| formula | space group | case | method | remark | result |
|---|---|---|---|---|---|
| rhombohedral ordered Hf0.5Zr0.5C (10-10) surface | R-3m, rhombohedral | 5.7 Å thick | GGA-PBEsol | - | ⟨d_NN⟩ 2.135 angstrom; film thickness measured between the outermost atomic centers 4.384 angstrom; smallest interatomic separation 2.123 angstrom |
| wurtzite-derived β-copper(I) gallium oxide (100) surface | - | 5.3 Å thick | GGA-PBEsol | - | ⟨d_NN⟩ 1.877 angstrom; film thickness measured between the outermost atomic centers 3.279 angstrom; smallest interatomic separation 1.847 angstrom |
| monoclinic F1 Li2 Mn1 O2 (010) surface | Cc, monoclinic | 4.4 Å thick | GGA-PBEsol | - | ⟨d_NN⟩ 1.858 angstrom; film thickness measured between the outermost atomic centers 2.928 angstrom; smallest interatomic separation 1.729 angstrom |
| cubic CdO (cadmium(II) oxide) | F-43m, cubic | (110) face, 9.1 Å thick | GGA-PBE | - | ⟨d_NN⟩ 2.176 angstrom; film thickness measured between the outermost atomic centers 7.308 angstrom; smallest interatomic separation 2.107 angstrom |
| In2AlNSb2 | I-4m2 | (100) surface, 6.2 Å film | GGA-PBEsol | - | ⟨d_NN⟩ 2.418 angstrom; film thickness measured between the outermost atomic centers 5.170 angstrom; smallest interatomic separation 2.116 angstrom |
| Mg2ZnO3 | Immm | (010) surface, 4.3 Å film | GGA-PBE | - | ⟨d_NN⟩ 2.122 angstrom; film thickness measured between the outermost atomic centers 2.300 angstrom; smallest interatomic separation 2.111 angstrom |
| monoclinic ordered W0.5Mo0.5Si2 (100) surface | C2/m, monoclinic | 11.7 Å thick | GGA-PBEsol | - | ⟨d_NN⟩ 2.552 angstrom; film thickness measured between the outermost atomic centers 10.24 angstrom; smallest interatomic separation 2.515 angstrom |
| monoclinic ordered InAlSe1.5Te1.5 | Pm, monoclinic | 2D form, 1L | PBE+D3(BJ) | - | ⟨d_NN⟩ 2.605 angstrom; separation of the outermost nuclei along the surface normal 6.974 angstrom; cell parameter a 3.918 angstrom; b-axis length 7.014 angstrom |
| C14 ScMn2 (10-10) surface | - | 4.2 Å thick | GGA-PBEsol | doubtful | ⟨d_NN⟩ 2.318 angstrom; film thickness measured between the outermost atomic centers 3.037 angstrom; smallest interatomic separation 2.021 angstrom |
| W2SSe3 | P21/m | sheet, 1 layer | PBE+D3(BJ) | - | ⟨d_NN⟩ 2.474 angstrom; separation of the outermost nuclei along the surface normal 3.425 angstrom; cell parameter a 3.254 angstrom; b-axis length 5.632 angstrom |
| trigonal Ge2 Se1 Sn1 Te2 (11-20) surface | P3m1, trigonal | 8.4 Å thick | r²SCAN | - | ⟨d_NN⟩ 2.716 angstrom; film thickness measured between the outermost atomic centers 6.397 angstrom; smallest interatomic separation 2.638 angstrom |
| WP2 | C2/m | (100) surface, 11.1 Å film | GGA-PBEsol | - | ⟨d_NN⟩ 2.405 angstrom; film thickness measured between the outermost atomic centers 9.435 angstrom; smallest interatomic separation 2.239 angstrom |
| trigonal ordered Cd0.5Hg0.5BeS2 (11-20) surface | P3m1, trigonal | 7.5 Å thick | GGA-PBEsol | - | ⟨d_NN⟩ 2.200 angstrom; film thickness measured between the outermost atomic centers 6.618 angstrom; smallest interatomic separation 2.000 angstrom |
| rhombohedral Pb1 S1 Sn1 Te1 (11-20) surface | R3m, rhombohedral | 4.4 Å thick | GGA-PBE | - | ⟨d_NN⟩ 2.760 angstrom; film thickness measured between the outermost atomic centers 2.231 angstrom; smallest interatomic separation 2.644 angstrom |
| γ′-TaCo3 (111) surface | - | 6.3 Å thick | GGA-PBE | - | ⟨d_NN⟩ 2.525 angstrom; film thickness measured between the outermost atomic centers 4.100 angstrom; smallest interatomic separation 2.524 angstrom |
| HfTaS2Te2 | P2/m | sheet, 2 layers | PBE+D3(BJ) | - | ⟨d_NN⟩ 2.600 angstrom; separation of the outermost nuclei along the surface normal 10.33 angstrom; average interlayer spacing 6.412 angstrom |
| InTe | R3m | sheet, 2 layers | PBE+D3(BJ) | - | ⟨d_NN⟩ 2.825 angstrom; separation of the outermost nuclei along the surface normal 14.31 angstrom; average interlayer spacing 8.710 angstrom |
| hcp In | P63/mmc | (0001) surface, 15.8 Å film | r²SCAN | - | ⟨d_NN⟩ 3.293 angstrom; film thickness measured between the outermost atomic centers 13.33 angstrom; smallest interatomic separation 3.283 angstrom |
| rhombohedral ordered In0.4Al0.6Sb (11-20) surface | R3m, rhombohedral | 6.7 Å thick | GGA-PBEsol | - | ⟨d_NN⟩ 2.692 angstrom; film thickness measured between the outermost atomic centers 5.201 angstrom; smallest interatomic separation 2.645 angstrom |
| orthorhombic Cl2 O1 Ru1 | Immm, orthorhombic | 2D form, 3-layer slab | PBE+D3(BJ) | - | ⟨d_NN⟩ 2.113 angstrom; separation of the outermost nuclei along the surface normal 14.59 angstrom; average interlayer spacing 5.682 angstrom |
| rhombohedral C (carbon) | R-3m, rhombohedral | 2D form, 5-layer slab | r²SCAN+rVV10 | - | ⟨d_NN⟩ 1.419 angstrom; separation of the outermost nuclei along the surface normal 13.82 angstrom; average interlayer spacing 3.455 angstrom |
| hexagonal Hf1 Mo1 N2 (11-20) surface | P-6m2, hexagonal | 7.4 Å thick | GGA-PBEsol | - | ⟨d_NN⟩ 2.092 angstrom; film thickness measured between the outermost atomic centers 6.029 angstrom; smallest interatomic separation 2.016 angstrom |
| rhombohedral Hf1 Si2 Ta1 (11-20) surface | R-3m, rhombohedral | 7.3 Å thick | GGA-PBEsol | - | ⟨d_NN⟩ 2.522 angstrom; film thickness measured between the outermost atomic centers 6.062 angstrom; smallest interatomic separation 2.428 angstrom |
| Pt2AgZn | P4/mmm | (110) surface, 6.1 Å film | GGA-PBE | - | ⟨d_NN⟩ 2.671 angstrom; film thickness measured between the outermost atomic centers 4.273 angstrom; smallest interatomic separation 2.542 angstrom |